DFT results

Within DFT-r2SCAN, GaNbZn [#38] is found to have a stiffness coefficient c11 of 258 GPa, a stiffness coefficient c12 of 101 GPa, a stiffness coefficient c13 of 101 GPa, a stiffness coefficient c22 of 298 GPa, a stiffness coefficient c23 of 80.8 GPa and a stiffness coefficient c33 of 311 GPa. Within DFT-r2SCAN, P4V5 [#87] is found to have a stiffness coefficient c11 of 216 GPa, a stiffness coefficient c12 of 127 GPa, a stiffness coefficient c13 of 64.2 GPa, a stiffness coefficient c33 of 201 GPa, a stiffness coefficient c44 of 118 GPa and a stiffness coefficient c66 of 87.4 GPa. Within DFT-r2SCAN, Al8O14Si [#26] is found to have a stiffness coefficient c11 of 366 GPa, a stiffness coefficient c12 of 98.8 GPa, a stiffness coefficient c13 of 73.4 GPa, a stiffness coefficient c22 of 151 GPa, a stiffness coefficient c23 of 67.8 GPa and a stiffness coefficient c33 of 198 GPa. HfSe4Ta [#12] was studied in r2SCAN+rVV10, where its stiffness coefficient c11 equals 47.6 GPa, its stiffness coefficient c12 equals 10.0 GPa, its stiffness coefficient c13 equals 29.1 GPa, its stiffness coefficient c22 equals 141 GPa, its stiffness coefficient c23 equals 27.4 GPa and its stiffness coefficient c33 equals 96.7 GPa. NiO4V [#8] was studied in r2SCAN+U, where its stiffness coefficient c44 equals 47.3 GPa, its stiffness coefficient c55 equals 83.1 GPa, its stiffness coefficient c66 equals 52.3 GPa, its stiffness coefficient c15 equals -59.8 GPa, its stiffness coefficient c25 equals -28.8 GPa and its stiffness coefficient c35 equals -73.1 GPa. Within DFT-r2SCAN, Ti3Ge2 [P4/mbm] is found to have a stiffness coefficient c11 of 274 GPa, a stiffness coefficient c12 of 82.3 GPa, a stiffness coefficient c13 of 88.4 GPa, a stiffness coefficient c33 of 195 GPa, a stiffness coefficient c44 of 110 GPa and a stiffness coefficient c66 of 84.6 GPa. MgFe2Al9 [P6/mmm] was studied in DFT-r2SCAN, where its stiffness coefficient c11 equals 205 GPa, its stiffness coefficient c12 equals 54.5 GPa, its stiffness coefficient c13 equals 52.6 GPa, its stiffness coefficient c33 equals 69.0 GPa and its stiffness coefficient c44 equals 72.7 GPa. Within DFT-r2SCAN, Eu2P3Zn2 [#12] is found to have a stiffness coefficient c46 of -3.4 GPa. Ho2Rh3Sn5 [#36] was studied in DFT-r2SCAN, where its stiffness coefficient c11 equals 182 GPa, its stiffness coefficient c12 equals 84.2 GPa, its stiffness coefficient c13 equals 96.5 GPa, its stiffness coefficient c22 equals 174 GPa, its stiffness coefficient c23 equals 68.6 GPa and its stiffness coefficient c33 equals 159 GPa. Within r2SCAN+rVV10, Cs3GeS3 [#12] is found to have a stiffness coefficient c44 of 14.6 GPa, a stiffness coefficient c55 of 13.8 GPa, a stiffness coefficient c66 of 8.8 GPa, a stiffness coefficient c15 of 6.2 GPa, a stiffness coefficient c25 of 0.5 GPa and a stiffness coefficient c35 of 3.3 GPa. CaGaIrSr [#160] was studied in r2SCAN+rVV10, where its stiffness coefficient c11 equals 80.6 GPa, its stiffness coefficient c12 equals 52.1 GPa, its stiffness coefficient c13 equals 15.0 GPa, its stiffness coefficient c33 equals 28.9 GPa, its stiffness coefficient c44 equals 6.5 GPa and its stiffness coefficient c14 equals 2.5 GPa. Within DFT-r2SCAN, GaIr2La2 [#15] is found to have a stiffness coefficient c11 of 142 GPa, a stiffness coefficient c12 of 88.5 GPa, a stiffness coefficient c13 of 83.7 GPa, a stiffness coefficient c22 of 136 GPa, a stiffness coefficient c23 of 88.8 GPa and a stiffness coefficient c33 of 146 GPa.